compound, space group, case, observed, method, remark, result
BaMgGe, F-43m, -, -, vdW-DF-cx, -, lowest q = 0 optical phonon frequency ν_opt (minus sign if imaginary) 151.9 1/cm
GaCuC2O6, R-3, -, -, GGA-PBEsol, -, incompressibility 108 GPa
3C-SiC, F-43m, "+2% biaxial strain in the (001) plane, other dimensions held", "unstrained SiC (3C, F-43m): band gap = 2.23 eV", HSE06@PBE, -, calculated band-gap energy 2.08 eV
Nb2Ta2C3, I4/mmm, -, -, PET-OMat-S (machine-learned potential), -, G_Hill 144.4 GPa; Young's modulus (Voigt–Reuss–Hill average) 366.9 GPa; elastic modulus C11 542.3 GPa; elastic modulus C12 129.8 GPa; elastic modulus C13 142.5 GPa; elastic modulus C33 480.9 GPa
Si, C2/m, -0.8% biaxial strain in the (001) plane, -, GFN1-xTB (tight binding), -, "strain-induced change in total energy 1.157 meV/atom; average in-plane normal stress (+ tensile, − compressive) -1.017 GPa"
Al3As2Sb, Imm2, +1% axial strain in the [010] direction, -, MACE-MPA-0 (machine-learned potential), -, "strain-induced change in total energy 0.658 meV/atom; σ (uniaxial, tension positive) 0.832 GPa"
Mn2PAs, Pmc2_1, "(001) biaxial strain, ε = +0.75%", -, SevenNet-0 (machine-learned potential), -, volume per atom 13.1 Å^3/atom
Ni7Lu4Ge6, Im-3m, -, -, GGA-PBE, -, magnetic moment 0.00 Bohr magnetons per atom
AgTi2, I4/mmm, at p = 1.5 GPa, -, PET-OMat-S (machine-learned potential), -, volume per atom 17.1 Å^3/atom
Mo4SSe7, Pm, -1.2% axial strain in the [100] direction, -, PET-MAD-S 1.6+D3(BJ) (machine-learned potential), -, "strain-induced change in total energy 1.491 meV/atom; σ (uniaxial, tension positive) -1.962 GPa"
MnAs, F-43m, -, "MnAs (NiAs type, P63/mmc): formation enthalpy = -57.7 kJ/mol (298 K)", r²SCAN, -, E_form -0.19 eV atom⁻¹
Zn5BeS5Te, P3m1, -, -, GGA-PBE, -, calculated band-gap energy 1.05 eV
Ge2Sb2Se5, Cm, -, -, PET-OMAD-S (machine-learned potential), -, E_form -0.22 eV atom⁻¹
In4Te2SeS, P3m1, -, -, PBE+D3(BJ), -, mean nearest-neighbour distance 2.727 Å; cell length a 4.145 Å; cell parameter along the c axis 16.99 Å; mean distance d_avg of the 4 nearest atoms from the In site 2.748 Å
Nb2TiHfO8, I-42m, -, -, GGA-PBE, -, largest single-site spin moment (m_max) 1.016 μB
Ru3W, P2/m, cell parameters taken from WMo3, -, GGA-PBEsol, -, density of states within about 0.2 eV of the Fermi energy 0.984 states/eV per atom; average electron speed at the Fermi level 3.254 10⁵ m/s
Zr2HfBa3O9, Cmmm, "(001) biaxial strain, ε = -3%", -, HSE06@PBE, -, calculated E_g (direct) 5.289 eV
NiCo3Fe4, I4/mmm, "(100) biaxial strain, ε = -2.4%", -, EAM (force field), -, "strain-induced change in total energy 15.05 meV/atom; average in-plane normal stress (+ tensile, − compressive) -9.321 GPa"
Na2TlIn, F-43m, -, -, PET-OMat-S (machine-learned potential), -, G_Hill 6.45 GPa; Young's modulus (Voigt–Reuss–Hill average) 17.11 GPa; elastic modulus C11 19.07 GPa; elastic modulus C12 15.00 GPa; elastic modulus C44 13.26 GPa; ν_VRH 0.326
wurtzite ZnS, P63mc, -, "ZnS (phase not stated): electronic permittivity = 5.2, refractive index = 2.35 (nominal, over 0.4-20 um); ZnS (wurtzite, P63mc): size of the birefringence = 0.02", GGA-PBE, -, lowest q = 0 optical phonon frequency ν_opt (minus sign if imaginary) 67.05 1/cm; average electronic part of the relative permittivity 5.845; n_∞ (orientational average) 2.418; optical anisotropy Δn (n_e − n_o) 0.023
SnHfSSe3, P3m1, -, -, r²SCAN, doubtful: it includes the strain energy of another functional's geometry, E_form -1.00 eV atom⁻¹
VTaN2, Pmm2, -1% axial strain in the [100] direction, -, GGA-PBE, -, "strain-induced change in total energy 2.486 meV/atom; σ (uniaxial, tension positive) -8.083 GPa"
FeSc2O3S, P-6m2, -, -, GGA-PBEsol, -, volume per atom 14.3 Å^3/atom
beta-MgH2, Pa-3, -, "MgH2 (rutile type, P42/mnm): formation enthalpy = -74.5 kJ/mol (298 K)", PET-OMAD-S (machine-learned potential), -, E_form -0.18 eV atom⁻¹